Calculated properties

r2SCAN+U run on NdCrTeO6 in P-31c finished: nearest neighbours (Te–O) = 1.93 Å, nearest neighbours (Cr–O) = 1.99 Å, nearest neighbours (Nd–O) = 2.40 Å